First-principles data

compound; symmetry; case; functional; ΔE_sub [eV]
Nb3Si2; P4/mbm; Sn substituting for Nb (4-fold site), 1 in 18; PBEsol; 1.8
WInO4; P21/c; F incorporated on the O sublattice (2-fold site), site fraction 1/16; r²SCAN; 0.5